Simulation summary

## (001)-oriented tetragonal SrTiO3 with a clean TiO2-terminated surface, etch step HBr(g) → Br (on 1 Ti) + H (on 1 O) (HBr splitting its H-Br bond, starting over Ti and O), surface unit cell of 1.21 nm²
rev-vdW-DF2//r²SCAN+rVV10 results
remark: not checked against measurements
ΔE from the separated reactants to the product: -1.69 eV

## Cu (Fm-3m), (5 -1 1) surface, unreconstructed, vicinal to (100)
LDA on rescaled PBEsol geometries results
remark: not checked against measurements
surface energy σ: 2.1 J m-2

## amorphous In-Ga-Zn oxide (In:Ga:Zn = 4:1:1), O atom (neighbours Ga at 1.87 Å (which has 5 O), In at 2.08 Å (6 O), In at 2.14 Å (5 O); 2.56 Å from the defect) at an O vacancy (charge 0; the missing O was bonded to 3 In and 1 Zn; nearest metals In at 1.7 Å, In at 2.1 Å, Zn at 2.3 Å, In at 2.4 Å and Zn at 3.3 Å)
LAK ΔSCF on r²SCAN geometries results
remark: not checked against measurements; a learned potential made the glass; it may ionize in a larger cell
core-electron binding energy shift ΔCEBE of O 1s from the O mean in the defect-free film: 0.27 eV

## amorphous Si3N4 with 4.3 NH2 and 4.3 NH per nm², C atom (in C7H6O; bonded to H, O and C, and to N of the surface) of reacted benzaldehyde (inserted into a surface Si-N bond), coverage 0.86 per nm²
HSE06 ΔSCF on r²SCAN+rVV10 geometries results
remark: its lab check passed, but had no case like this; one small patch, and a learned potential made the glass; the surface is metastable, as it has a lower form; other products may be lower
C 1s BE (vs. E_vac of the adsorbate-free surface, one-point calibration to experiment): 292.03 eV

## the gas-phase dissociative ionization e⁻ + SeO2(OH) → SeO(OH) + O⁺ + 2 e⁻
r²SCAN-D4//ωB97X-D3(BJ) results
remark: not checked against measurements
thermochemical reaction threshold ΔE(0 K): 16.47 eV

## the gas-phase reaction MoCp2 + SiH3OH → MoH(OSiH3)Cp2, second reactant: a molecular model of a lone silanol, in its smallest model; surface modeled: silica
ωB97X-D3(BJ) results
entropy of reaction at 298 K and 1 bar: -205.1 J/(mol K)
ΣZPE(products) − ΣZPE(reactants): 10.2 kJ mol⁻¹

## amorphous HfO2 with 6.7 OH/nm², MoO2Cl2 adsorbed on a full inhibitor layer of aniline (bound by aniline + OH* → C6H6N* + H2O; 4.2 per nm²), less one molecule per cell,, 1.19 nm² surface unit cell, gas-phase pressure of 10 Pa
transition-state theory on rev-vdW-DF2//r²SCAN+rVV10 results
remark: not checked against measurements; one patch of a glass that a learned potential made; the adsorbed precursor has a lower state, perhaps behind a barrier; with estimated vibrations
log10 of the equilibrium fractional coverage by the intact molecule at 400 °C, ignoring reactions: -7.7

## the reaction HCl* → Cl* + H* on Si-terminated hexagonal MoSi2(10-11)
r²SCAN+rVV10//rev-vdW-DF2 results
remark: not checked against measurements
surface reaction energy ΔE, each adsorbate in its own cell: -1.76 eV

## clean monoclinic ZrO2(-111) slab, N atom (in C2H6N; bonded to 2 C, and to Zr of the surface) of the adsorbed product of the step Hf(NMe2)4 → Hf(NMe2)3* + NMe2*, adsorbed at a surface density of 0.75 × 10¹⁴ per cm²
r²SCAN ΔSCF on r²SCAN+rVV10 geometries results
remark: not checked against measurements; the product may have lower forms
N 1s binding energy shift relative to N bonded to 2 C and one Hf in gas-phase TDMAH: -1.01 eV
initial-state contribution to the N 1s core-level shift relative to N bonded to 2 C and Hf in gas-phase Hf(NMe2)4: 0.25 eV
screening contribution ΔE_scr to the N 1s XPS shift from N with 2 C and one Hf as nearest neighbours in Hf(NMe2)4 vapour: -1.26 eV

## Se adatom at the S surface of suspended single-layer Janus 2H-WSSe
rev-vdW-DF2 results
stable charge state at midgap Fermi level: 0.00 e

## aqueous [CrCl(OH)2(H2O)3] complex, octahedral, S = 3/2
B3LYP-D4/C-PCM with no outer waters results
Cr-Cl distance: 2.392 Å
Cr–OH distance: 1.897 Å
r_min(Cr–O_water): 2.072 Å
d_max(Cr–OH2): 2.127 Å

## a-InGaZnO4 (low density, 5.24 g/cc), O atom (neighbours Ga at 1.83 Å (which has 4 O), Zn at 1.90 Å (3 O), In at 2.08 Å (6 O); 2.93 Å from the defect) at an O vacancy (charge 0; the missing O was bonded to 2 Ga and 2 Zn; nearest metals Ga at 1.5 Å, Ga at 1.6 Å, Zn at 2.5 Å, Zn at 3.3 Å and Zn at 3.6 Å)
LAK ΔSCF on r²SCAN geometries results
remark: not checked against measurements; a learned potential made the glass
core-electron binding energy shift ΔCEBE of O 1s from the O mean in the defect-free film: -0.60 eV

## gaseous Co(EtCp)2, name: bis(ethylcyclopentadienyl)cobalt
PBE0-D3(BJ)//ωB97X-D3(BJ) results
remark: not checked against measurements
EA (vertical): 0.26 eV
adiabatic electron affinity: 0.71 eV
negative-ion vertical detachment energy: 0.84 eV

## tetragonal (P42/nmc) HfO2 with Al on 12.5% of the cation sites and compensating vacancies on 3.12% of the O sites, with the dopants filling adjacent cation planes in turn, normal to the polar phase's c axis, stress-free, Hf28Al4O62 cell
DFT-HSE06 results
remark: not checked against measurements; the tetragonal cell is distorted, and is tetragonal only on average
calculated energy gap (counting any defect levels): 6.0 eV

## the reaction CH2OH* → HCHO* + H* on Si-terminated C49-TiSi2(021) (axes a < c < b)
rev-vdW-DF2 results
remark: this method missed its lab check
forward activation barrier from the adsorbed reactant: 0.70 eV

## antipolar orthorhombic (Pbca) ZrO2 with Ti on 18.8% of the cation sites, stress-free, one quasi-random Zr26Ti6O64 cell
DFT (LDA) results
remark: not checked against measurements
min(a_pc, b_pc, c_pc): 4.922 Å
median of the three pseudocubic lattice parameters: 4.979 Å
max(a_pc, b_pc, c_pc): 5.155 Å

## Cl-doped β-Ga2O3 (C2/m, 1.67% of O sites substituted, 9.5×10²⁰ cm⁻³), periodic array of neutral dopants, site beside 3 Ga (1 of them tetrahedral), at the undoped r2SCAN lattice, no spin-orbit coupling
DFT-r2SCAN results
remark: not checked against measurements
Fermi level relative to the conduction band minimum of the undoped host at the same electron concentration with a jellium background: 1.046 eV

## isolated neutral O–Os atom pair, unrestricted formalism, lowest electronic state obtained
scalar-relativistic r²SCAN results
net number of unpaired electrons at 0.2 Å: 2
net number of unpaired electrons at 0.25 Å: 2
net number of unpaired electrons at 0.3 Å: 2
net number of unpaired electrons at 0.35 Å: 2
net number of unpaired electrons at 0.4 Å: 2
net number of unpaired electrons at 0.45 Å: 2

## TiN(111), with a full layer of O in the places of the next N, and H on one O in three, O atom (bonded to H, and to Ti of the surface) of intact adsorbed OH, coverage 1.08 per nm²
PBEsol ΔSCF on r²SCAN+rVV10 geometries results
remark: its lab check passed, but had no case like this; an idealized termination; at best metastable, as a reacted form is lower; a bond of the surface opens
oxygen 1s electron binding energy below the Fermi level after calibration against a single experimental peak: 532.33 eV

## amorphous In-Zn mixed oxide with a molar In-to-Zn ratio of 1:1, metal with the most spin at interstitial H (charge 0; with a neutral H atom or a hole on O)
HSE06 on r²SCAN geometries results
remark: a learned potential made the glass; the isotropic part lacks core polarization; such forms are almost never the stable ones; most sites ionize in HSE06
isotropic ⁶⁷Zn hyperfine coupling (mean over 10 sites where that is Zn): -46.0 MHz
isotropic ⁶⁷Zn hyperfine coupling (lowest of 10 sites where that is Zn): -72.0 MHz
isotropic ⁶⁷Zn hyperfine coupling (highest of 10 sites where that is Zn): -28.0 MHz
scatter (1σ) of the isotropic ⁶⁷Zn hyperfine coupling (over 10 sites where that is Zn): 16 MHz

## zinc-blende InAs (F-43m), Ti on In's site, charge +1
DFT-r2SCAN results
off-center displacement of Ti: 0.00 Å

## BN (F-43m), interstitial Ta
DD-RSH-CAM results
remark: a lower state may be missing; the guest may have taken a host atom's site; a further charge may be stable; this method missed its lab check
highest thermodynamically stable charge state: 5 e

## the gas-phase ligand exchange PtCl2(CO)2 + Zn(C2H5)2 → Pt(C2H5)Cl(CO)2 + Zn(C2H5)Cl
ωB97X-D3(BJ) results
d(Pt-Cl) for the reacting bond of reactant 1: 2.28 Å
Mayer bond order of the first reactant's reacting platinum–chlorine bond: 0.81
Hirshfeld charge q_Pt in reactant 1: 0.33 e
separation between the Zn and C atoms of the second reactant's reacting bond: 1.96 Å
Zn–C Mayer bond order in the second reactant (reacting bond): 0.97
Hirshfeld partial charge on the Zn atom of the second reactant: 0.48 e

## O-doped GaN (P63mc, 6.25% of N sites substituted, 2.7×10²¹ cm⁻³), periodic neutral impurities, r2SCAN lattice of the undoped host, spin-orbit coupling neglected
HSE06 on r²SCAN geometries results
remark: this method missed its lab check
calculated shift in band-gap energy when the undoped host is given as many electrons, balanced by a uniform positive background charge: -0.260 eV
blue shift of the absorption edge of the undoped host at the same electron concentration in jellium: 2.071 eV
conductivity effective mass of the undoped host with an equal electron concentration in jellium: 0.590 m_e
unscreened Drude plasma energy with the dopants replaced by jellium at the same free-electron density: 2.53 eV

## clean Pd(111) surface, etch step NF3(g) → F (on 3 Pd) + NF2 (on 1 Pd) (NF3 breaking its N-F bond), surface unit cell of 1.05 nm²
r²SCAN+rVV10 results
remark: not checked against measurements; r2SCAN+rVV10's magnetism here may be an artefact
binding energy of the reactant on the surface before reaction (negative if bound): -0.42 eV
ΔE from the separated reactants to the product: -1.90 eV

## Hf_W + H adatom pair in a suspended 2H-WSe2 monolayer
DFT-HSE06 results
remark: the same atoms are lower as another defect; such sites, shapes and spins missed their lab check
nearest-neighbour Hf–H distance in charge state 0: 2.04 Å
Bader charge of the Hf atom in charge state 0: 1.83 e
nearest-neighbour H–Se distance in charge state 0: 1.59 Å
Bader charge of the H atom in charge state 0: -0.09 e
total spin magnetization for charge state -1: 0.0 μ_B
nearest-neighbour Hf–H distance in charge state -1: 2.01 Å

## decomposition of adsorbed CHNH to adsorbed CH and adsorbed NH on Al/Sc-terminated Al3Sc(111)
harmonic transition-state theory on optB88-vdW//rev-vdW-DF2 results
remark: the same calculation in rev-vdW-DF2 missed its lab check on barriers
log10 of the forward rate coefficient in s⁻¹ at 200 °C: 6.6
log10 of the forward rate coefficient in s⁻¹ at 300 °C: 7.8
log10 of the forward rate coefficient in s⁻¹ at 400 °C: 8.6
log₁₀(k_−1/s⁻¹), reverse step, per site with θ = 1 for each reacting adsorbate, T = 300 °C: -1.0

## SnO2(110) (rutile, fluorinated, F coverage 9.3 nm⁻²), reaction Sn* + 4 F* + 3 HCl(g) → Sn vacancy + SnFCl3(g) + 3 HF(g) at a top Sn atom (originally bonded to 5 O and 1 F), surface unit cell of 1.29 nm²
r²SCAN+rVV10 results
remark: this method missed its lab check on which materials etch; sensitive to the slab's thickness
ΔE_rxn per atom removed (overall reaction): 4.82 eV

## 2×1 reconstruction of the Si0.5Ge0.5 (100) surface terminated with one chlorine per dimerized atom, reaction SiHCl3 → SiHCl2* + Cl* (opening one of the surface's Si-Ge bonds), 1.22 nm² surface unit cell
r²SCAN+rVV10 results
remark: one random arrangement of the alloy
Si–Ge bond length of the newly formed bond in the product: 2.43 Å
Cl–Si bond length of the newly formed bond in the product: 2.07 Å

## initially bare Ni(110), after adsorbing 2.9 H per nm², reaction 1/2 H2(g) → H(surface), 0.68 nm² cell
r²SCAN+rVV10 results
remark: this method missed its lab check; its electronic state is in doubt
integral reaction energy at this coverage, averaged from zero coverage: -0.50 eV
mean energy change of the reaction on going from 1.5 nm⁻² to this coverage: -0.51 eV

## a shorted capacitor of tetragonal (P42/nmc) HfO2 (100) between Ti-ended TiN(111) electrodes, 8 cation planes thick, clamped to the polar phase's lattice, pseudocubic indices, fourfold axis in the plane along the polar phase's long axis, rock-salt TiN strained to fit the film, abrupt single-domain model, at the wider of its two interfaces
r²SCAN+rVV10 results
remark: not checked against measurements
number of contacts from film O to electrode Ti, normalized by interface area: 22.9 per nm²
minimum distance between O in the film and Ti in the electrode: 2.10 Å
avg. contact length, film O to electrode Ti: 2.17 Å
number of contacts from film Hf to electrode Ti, normalized by interface area: 25.5 per nm²
minimum distance between Hf in the film and Ti in the electrode: 2.81 Å
avg. contact length, film Hf to electrode Ti: 3.33 Å

## BC adsorbed on Si-terminated MnP-type RhSi(011) (axes b < a < c)
rev-vdW-DF2 results
remark: this method missed its lab check
formation energy taking BH3(g), CH4(g) and H2(g) as reference states: 1.94 eV